| formula | space group | case | functional | remark | result |
|---|---|---|---|---|---|
| Ir3Fe3Cu2 | #65 | -3.6% biaxial strain in the (001) plane | hybrid DFT (HSE06) | doubtful | strain-induced change in total energy 40.74 meV/atom; direction-averaged in-plane stress σ_ip (positive for tension) -14.74 GPa |
| A15 Nb3Ir | - | +0.5% uniaxial strain along [111] | PET-OMAD-S (machine-learned potential) | - | strain-induced change in total energy 0.282 meV/atom; σ_uniaxial (tensile > 0) 1.014 GPa |
| ordered Ge6.5Si0.5C | #8 | -2% uniaxial strain along [001] | DFT (PBEsol) | - | strain-induced change in total energy 3.452 meV/atom; σ_uniaxial (tensile > 0) -2.873 GPa |
| CuGa4AlTe8 | P-42m | +3% uniaxial strain along [001] | PET-OMat-S (machine-learned potential) | - | strain-induced change in total energy 2.823 meV/atom; σ_uniaxial (tensile > 0) 0.983 GPa |